With HSE06, we obtain for MgSnO₃ (space group P2₁/m, No. 11) (-2.4% strain applied along the [010] axis) a volume per atom of 12.9 A^3/atom. Calculations on CdGe₂ (space group R3̄m, No. 166) with MACE-MPA-0 (machine-learned potential) yield a volume per atom of 22.9 A^3/atom. Calculations on CrCu₃ (space group Fm3̄m, No. 225) with HSE06 (remark: not the ground state) yield a volume per atom of 13.2 A^3/atom. Calculations on Zr₄PdAg (space group I422, No. 97) with PET-OMAD-S (machine-learned potential) yield a volume per atom of 20.0 A^3/atom. With r²SCAN-L, we obtain for HfSi₂GeO₈ (space group Cmm2, No. 35) a volume per atom of 9.4 A^3/atom. Calculations on Rh3Cd (space group P63/mmc) with mBEEF yield a volume per atom of 14.9 A^3/atom. With SevenNet-l3i5 (machine-learned potential), we obtain for LaHg₃Al (space group I4mm, No. 107) (+0.5% biaxial strain parallel to (001)) a volume per atom of 25.2 A^3/atom. Calculations on BaCaBeSb₂ (space group Cmc2₁, No. 36) (1.5 GPa) with PBEsol yield a volume per atom of 27.9 A^3/atom. With HSE06, we obtain for Sc2S (space group P-3m1) a volume per atom of 20.7 A^3/atom. Calculations on BaZn₂AgGa (space group I4mm, No. 107) with HSE06 yield a volume per atom of 23.3 A^3/atom. Calculations on SrCa5P3At3 (space group Cm) (at 4.5 GPa) with PBEsol yield a volume per atom of 27.5 A^3/atom. With mBEEF, we obtain for VMoC₂ (space group R3m, No. 160) a volume per atom of 9.6 A^3/atom. With PBEsol, we obtain for Ga₃B₂P₅ (space group Imm2, No. 44) a volume per atom of 16.3 A^3/atom. With mBEEF, we obtain for zincblende BeS (-2% biaxial strain parallel to (110)) a volume per atom of 13.9 A^3/atom. With PET-OMAD-S (machine-learned potential), we obtain for Tl₂ZrCl₄Br₂ (space group C2/m, No. 12) a volume per atom of 29.2 A^3/atom. With PBEsol, we obtain for Sc₃Hf₂ZrIr₆ (space group C2/m, No. 12) a volume per atom of 16.7 A^3/atom.